formula, symmetry, system, functional, remark, surface energy [J/m²]
monoclinic Ni3W4(010) slab, Cm, slab thickness = 5.3 Å, DFT-PBEsol, "doubtful: the cells may differ in a second way, such as a distortion that only some of them made, so their differences needn't come from the stated change", 2.80
monoclinic Ge2In4Sr3(010) slab, C2/m, slab thickness = 6.9 Å, DFT-r2SCAN, -, 0.75
tetragonal HgSe4SiTl2(100) slab, I-42m, slab thickness = 11.9 Å, MACE-MPA-0 (machine-learned potential), -, 0.13
hexagonal FeGaIr(10-10) slab, P-62m, slab thickness = 10.3 Å, optPBE-vdW, doubtful: it includes the strain energy of another functional's geometry, 1.82
hexagonal S2TeZn3(10-10) slab, P6_3mc, slab thickness = 10.3 Å, optPBE-vdW, doubtful: it includes the strain energy of another functional's geometry, 0.60
CaCo2SiP, I4mm, "(100) surface, 7.6 Å film", MACE-MPA-0 (machine-learned potential), -, 1.52
tetragonal PtSi2Zr2(100) slab, P4/mbm, slab thickness = 12.7 Å, r²SCAN+SOC, -, 1.96
orthorhombic Hg2S3Zn(100) slab, Cmc2_1, slab thickness = 12.1 Å, PBEsol+SOC, doubtful: it includes the strain energy of another functional's geometry, 0.23